Calculated properties

* Al4Au3Ca2Mg (C222), substitutional Ge impurity at the Al site (site 3 of 3), sublattice concentration 1/12: DFT (PBEsol) (remark: doubtful: it relaxed to a cell whose proportions differ from the given one's by over 8%) substitution energy -0.42 eV
* GeMn2 (P6_3/mmc), substitutional Fe impurity at the Ge site, sublattice concentration 1/12: r2SCAN meta-GGA substitution energy 0.86 eV
* Cd4Hg3S6Se (P1), substitutional Sb impurity at the S site (site 6 of 6), sublattice concentration 1/12: HSE06 hybrid DFT (remark: doubtful: it includes the strain energy of another functional's geometry) substitution energy 2.17 eV
* Fe7InN2 (Fm-3m), substitutional C impurity at the N site, sublattice concentration 1/8: r2SCAN meta-GGA substitution energy 0.68 eV
* Ca2CoCuN2 (Pmmm), substitutional Ir impurity at the Co site, sublattice concentration 1/4: optPBE-vdW (remark: doubtful: it includes the strain energy of another functional's geometry) substitution energy 0.01 eV
* AlB2-type ZrB2 (P6/mmm), Co substituting for Zr, 1 in 8: DFT (PBEsol) substitution energy 4.72 eV
* InGaN2 (Pm), Sc substituting for In (site 2 of 3), 1 in 6: r2SCAN meta-GGA substitution energy -3.45 eV
* CdCu2GeTe4 (I-42m), substitutional As impurity at the Te site, sublattice concentration 1/16: r²SCAN+SOC (remark: doubtful: it includes the strain energy of another functional's geometry) substitution energy 0.54 eV